Crystal; Space group; Case; Theory; Remark; Surface energy per unit area [J/m^2]
(010) SnTa5 surface; #65; 13.7 Å film; PET-OMat-S (machine-learned potential); -; 2.8
(001) Bi2NiO6 surface; #136; 14.7 Å film; PET-OMat-S (machine-learned potential); -; 1.6
(010) YLaO4 surface; #8; 4.0 Å film; r2SCAN meta-GGA; -; 1.0
(11-20) InZnRhSr surface; #160; 8.8 Å film; optPBE-vdW; doubtful: it includes the strain energy of another functional's geometry; 0.8
(110) Al2RhRu2Nb surface; #99; 4.3 Å film; HSE06 hybrid DFT; doubtful: it includes the strain energy of another functional's geometry; 2.4
(110) Ga4InIr5 surface; #123; 8.5 Å film; SevenNet-l3i5 (machine-learned potential); -; 1.3
(110) AlWTi2 surface; #123; 11.4 Å film; GGA-PBEsol; -; 2.4
(101) Pd5ZrCa4 surface; #123; 10.1 Å film; r2SCAN meta-GGA; -; 1.3